Calculated properties

DFT-r2SCAN gives InWO3 (110) (#221) a r2SCAN molecular adsorption energy of H2 of -0.11 eV.
DFT-r2SCAN gives Y26Ni5Co9Si13I25 (0001) (#146) a r2SCAN molecular adsorption energy of H2 of -0.55 eV.
DFT-r2SCAN predicts that the (010) surface of Hf2Zr4SiBr12 (P-1) has a r2SCAN molecular adsorption energy of H2 of -0.21 eV.
DFT-r2SCAN gives the (111) surface of Ru8PdZn7Sb8 (Fm-3m) a r2SCAN molecular adsorption energy of H2 of -0.16 eV.